DFT results

Q: What does LAK on r²SCAN geometries give for an H atom (neighbours Ga at 1.58 Å (which has 3 O); nearest O at 2.61 and 2.85 Å) at an O vacancy holding one H (charge +1; as H on metal; the missing O was bonded to 2 Ga and 1 Zn; nearest metals Ga at 1.8 Å, Ga at 2.1 Å, Zn at 2.7 Å, In at 3.6 Å and In at 3.9 Å) in a-InGaZnO4 at a low density of 5.24 g/cm³ (remark: such values missed their lab check, which had only other elements; a learned potential made the glass)?
A: The C_Q (e²qQ/h) of ²H is 0.086 MHz and the EFG tensor asymmetry is 0.05.